We ran DFT-LDA on orthorhombic Ca2CuNiSi4 (space group Imm2, orthorhombic) (remark: doubtful: it includes the strain energy of another functional's geometry) and found that its ΔH_mix relative to CaNiSi2 (P63/mmc) and CaCuSi2 (P63/mmc) is -10.49 meV/atom.
When hexagonal Y2CuAl3 (space group P63/mmc, hexagonal) is calculated with DFT (PBEsol) (remark: without LO-TO splitting), the highest Γ-point phonon frequency is 373 1/cm.
When Au substituting for Pt (site 2 of 2) in RhPt4Pd7 (space group P-3m1) (25% Au) is calculated with DFT (PBEsol), the DOS near E_F (about ±0.4 eV) is 1.536 states/eV per atom.
When the (001) cubic Ta surface (space group Im-3m, cubic) (film thickness 8.2 Å) is calculated with WC, the electron work function is 3.9 eV. As measured, it has a work function of 4.15 eV (single crystal, (001) face).